Simulation summary

| formula | space group | system | functional | remark | ΔE_sub [eV] |
|---|---|---|---|---|---|
| chalcopyrite CuGaSe2 | I-42d, No. 122 | Tl substituting for Ga, 1 of 8 replaced | DFT-PBEsol | - | 1.19 |
| tetragonal N3Nb4 | - | Pb substituting for Nb (5-fold site), 1 of 20 replaced | DFT-PBEsol | - | 5.65 |
| ZrTaIr2Si2 | P21/m | Al substituting for Si (9-fold site), 1 in 8 | MS0 | doubtful: it includes the strain energy of another functional's geometry | 0.55 |
| Ba3Cu2Rb2S10Sb2 | P-1, No. 2 | Cl substituting for S (next to 1 Sb), 1 of 20 replaced | DFT-PBEsol | - | -0.74 |
| Cu2MnSiSe4 | I-42m | Sb substituting for Si, 1 in 4 | SOGGA | doubtful: it includes the strain energy of another functional's geometry | 1.32 |
| Co8RuS8 | I4/mmm, No. 139 | Te substituting for S (4-fold site), 1 of 16 replaced | DFT-r2SCAN | - | 1.60 |
| La2PdSi3 | P6/mmm, No. 191 | As substituting for Si, 1 of 12 replaced | DFT-r2SCAN | - | -0.41 |
| rock-salt AsIn | - | Ge substituting for In, 1 of 16 replaced | DFT-PBEsol | doubtful | 0.25 |
| Nb3B2 | P4/mbm | Ti substituting for Nb (6-fold site), 1 in 18 | r2SCAN+SOC | - | 0.19 |
| gamma-TiAl | P4/mmm | Ga substituting for Al, 1 in 16 | DFT-PBEsol | - | -0.23 |
| rock-salt TiN | Fm-3m | Y substituting for Ti, 1 in 16 | DFT-PBEsol | doubtful | 1.49 |
| Ga5Al3P6As2 | Cm | Zn substituting for Al (next to 3 As and 1 P), 1 in 6 | DFT (LDA) | doubtful: it includes the strain energy of another functional's geometry | 1.19 |
| Ta3B2 | P4/mbm | Ni substituting for Ta (6-fold site), 1 in 18 | DFT-HSE06 | - | 3.44 |
| triclinic CuO4W | - | Ca substituting for W, 1 of 4 replaced | DFT-PBEsol | not the ground state | 4.23 |
| gurimite (Ba3O8V2) | - | Y substituting for vanadium, 1 of 4 replaced | DFT-r2SCAN | - | 4.28 |
| gamma-MoC | P-6m2 | N substituting for C, 1 in 18 | r2SCAN+SOC | - | -1.33 |
| F6GeHg | R-3, No. 148 | In substituting for Hg, 1 of 4 replaced | DFT-r2SCAN | - | -2.43 |
| Ba2O7Ta2 | Cmcm, No. 63 | K substituting for Ba (12-fold site), 1 of 8 replaced | MACE-MPA-0 (machine-learned potential) | - | 2.78 |
| Rh2RuTa | P4/mmm, No. 123 | Ir substituting for Ru, 1 of 8 replaced | DFT-PBEsol | - | -0.70 |
| B2CS3Zr6 | P-1, No. 2 | Cl substituting for S (site 1 of 2), 1 of 9 replaced | DFT-PBEsol | - | 0.95 |
| GaSb2Ti3Zr3 | P-62m, No. 189 | Bi substituting for Sb, 1 of 6 replaced | DFT-PBEsol | - | 0.99 |
| AlAsGaSb | P3m1, No. 156 | Bi substituting for Sb (next to 4 Ga), 1 of 9 replaced | DFT-HSE06 | doubtful: it includes the strain energy of another functional's geometry | 0.59 |
| AlAs5Ga6P2 | Cm, No. 8 | Si substituting for Ga (site 6 of 6), 1 of 12 replaced | r2SCAN+D3(BJ) | doubtful | 1.70 |
| Sr2ZrGeO6 | Fm-3m | Al substituting for Ge, 1 in 4 | PET-OMat-S (machine-learned potential) | - | -2.11 |